Within PBE, SnSi4Ge5 (space group I-4m2) is found to have a modulus of rigidity (Hill average) of 48.79 GPa, a Young's modulus E in the Hill approximation of 117.7 GPa, a stiffness matrix element C11 of 139.4 GPa, a stiffness matrix element C12 of 18.23 GPa and a stiffness matrix element C13 of 42.33 GPa.
Within PBEsol, HgF₂ (space group Fm3̄m) (on the lattice of CdF2) is found to have a modulus of rigidity (Hill average) of 31.41 GPa, a Young's modulus E in the Hill approximation of 88.18 GPa, a stiffness matrix element C11 of 200.7 GPa, a stiffness matrix element C12 of 128.9 GPa and a stiffness matrix element C44 of 28.75 GPa.
Sr₂SnPbO₆ (space group P4/mmm) was studied in SevenNet-l3i5 (machine-learned potential), where its modulus of rigidity (Hill average) equals 52.51 GPa, its Young's modulus E in the Hill approximation equals 137.4 GPa, its stiffness matrix element C11 equals 233.8 GPa, its stiffness matrix element C12 equals 62.01 GPa, its stiffness matrix element C13 equals 61.88 GPa and its stiffness matrix element C33 equals 234.5 GPa.
TiSiC2 (space group P3m1) was studied in PET-OMat-S (machine-learned potential), where its modulus of rigidity (Hill average) equals 78.67 GPa, its Young's modulus E in the Hill approximation equals 205.3 GPa, its stiffness matrix element C11 equals 323.1 GPa, its stiffness matrix element C12 equals 105.5 GPa, its stiffness matrix element C13 equals 97.08 GPa and its stiffness matrix element C33 equals 330.0 GPa.
AuAlO2 (space group R-3m) was studied in PBE, where its modulus of rigidity (Hill average) equals 72.31 GPa, its Young's modulus E in the Hill approximation equals 190.4 GPa, its stiffness matrix element C11 equals 291.9 GPa, its stiffness matrix element C12 equals 91.43 GPa and its stiffness matrix element C13 equals 91.63 GPa.
LuGa₂AlO₆ (space group Cm) was studied in SevenNet-l3i5 (machine-learned potential), where its modulus of rigidity (Hill average) equals 63.70 GPa, its Young's modulus E in the Hill approximation equals 166.0 GPa, its Poisson's ratio (Voigt–Reuss–Hill average) equals 0.303, its longitudinal sound velocity v_l (polycrystalline) equals 6.048 km/s, its v_t (polycrystal) equals 3.215 km/s and its elastic-constant Debye temperature T_D equals 470.0 K.
Within PBE, SnSi3 (space group P-4m2) is found to have a modulus of rigidity (Hill average) of 48.28 GPa, a Young's modulus E in the Hill approximation of 117.1 GPa, a stiffness matrix element C11 of 139.4 GPa, a stiffness matrix element C12 of 20.96 GPa and a stiffness matrix element C13 of 43.29 GPa.
Within PET-OMat-S (machine-learned potential), IrNi₂AgAl₄ (space group P4/mmm) is found to have a modulus of rigidity (Hill average) of 37.33 GPa, a Young's modulus E in the Hill approximation of 103.6 GPa, a stiffness matrix element C11 of 248.2 GPa, a stiffness matrix element C12 of 73.58 GPa, a stiffness matrix element C13 of 142.3 GPa and a stiffness matrix element C33 of 167.4 GPa.
HfNb₃C₄ (space group Pmmn) was studied in MACE-MPA-0 (machine-learned potential), where its modulus of rigidity (Hill average) equals 141.9 GPa, its Young's modulus E in the Hill approximation equals 370.1 GPa, its Poisson's ratio (Voigt–Reuss–Hill average) equals 0.304, its longitudinal sound velocity v_l (polycrystalline) equals 7.462 km/s, its v_t (polycrystal) equals 3.961 km/s and its elastic-constant Debye temperature T_D equals 582.3 K.
Hf2Si2PBr (space group P4mm) (on the lattice of Hf2Si2PCl) was studied in PET-OMAD-S (machine-learned potential), where its modulus of rigidity (Hill average) equals 94.98 GPa, its Young's modulus E in the Hill approximation equals 233.4 GPa, its stiffness matrix element C11 equals 235.5 GPa, its stiffness matrix element C12 equals 102.8 GPa, its stiffness matrix element C13 equals 90.26 GPa and its stiffness matrix element C33 equals 252.8 GPa.
Within LDA, SnSi₅ (space group P3m1) is found to have a modulus of rigidity (Hill average) of 54.06 GPa, a Young's modulus E in the Hill approximation of 133.4 GPa, a stiffness matrix element C11 of 160.0 GPa, a stiffness matrix element C12 of 49.05 GPa, a stiffness matrix element C13 of 38.83 GPa and a stiffness matrix element C33 of 178.5 GPa.
Within PET-OMAD-S (machine-learned potential), IrAuGe₂ (space group Pmn2₁) is found to have a modulus of rigidity (Hill average) of 47.39 GPa and a Young's modulus E in the Hill approximation of 128.6 GPa.